Calculated properties

r²SCAN+D4, averaged at 300 K run on Cl4O2WZn in No. 8 finished: average hole effective mass = 2.70 m_e
r²SCAN, averaged at 300 K run on Cr4S3Se3 in No. 146 finished: average hole effective mass = 0.84 m_e
a calculation of effective masses (r²SCAN on HSE06+D3's structure, without spin-orbit coupling) run on ILuS in No. 59 finished: average hole effective mass = 0.79 m_e, electron density-of-states effective mass = 0.86 m_e, minimum directional electron effective mass = 0.34 m_e, largest principal value of the conduction-band effective mass tensor = 1.41 m_e, splitting between the lowest and next conduction bands at the conduction band minimum = 0.48 eV, density of states effective mass of holes m_dh = 1.59 m_e
r²SCAN, averaged at 300 K run on CrSe3Sm in No. 62 finished: average hole effective mass = 0.47 m_e
r²SCAN+rVV10, averaged at 300 K run on Cd2O6TeZn in No. 14 finished: average hole effective mass = 3.75 m_e
r²SCAN, averaged at 300 K run on CdP4 in No. 14 finished: average hole effective mass = 0.27 m_e
a calculation of effective masses (r²SCAN on HSE06's structure, without spin-orbit coupling) run on MgO6Sn2Zn in No. 146 finished: average hole effective mass = 3.24 m_e, electron density-of-states effective mass = 0.27 m_e, minimum directional electron effective mass = 0.27 m_e, largest principal value of the conduction-band effective mass tensor = 0.29 m_e, splitting between the lowest and next conduction bands at the conduction band minimum = 3.78 eV, density of states effective mass of holes m_dh = 5.40 m_e
r²SCAN, averaged at 300 K run on Bi2SiO5 in Cmcm finished: average hole effective mass = 1.45 m_e
a calculation of effective masses (r²SCAN on HSE06's structure, without spin-orbit coupling) run on SrZn2N2 in P-3m1 finished: average hole effective mass = 0.78 m_e, electron density-of-states effective mass = 0.13 m_e, minimum directional electron effective mass = 0.14 m_e, largest principal value of the conduction-band effective mass tensor = 0.16 m_e, splitting between the lowest and next conduction bands at the conduction band minimum = 2.50 eV, density of states effective mass of holes m_dh = 1.47 m_e
r²SCAN, averaged at 300 K run on Br5IIn2Pb2 in No. 1 finished: average hole effective mass = 0.907 m_e
r²SCAN, averaged at 300 K run on MoSe4W in No. 187 finished: average hole effective mass = 0.72 m_e
r²SCAN, averaged at 300 K run on P2Se6Zn2 in No. 162 finished: average hole effective mass = 0.55 m_e